Computed values

A F atom occupying an O lattice site in 2H-CuGaO₂ (F doping level: 6.25%) was studied in GGA-PBEsol, where its lattice parameter a equals 2.990 Å, its lattice constant c equals 11.55 Å, its ⟨d⟩ from the doped site to its 4 NNs equals 2.094 Å and its lattice volume change on a per-atom basis equals 2.176 %.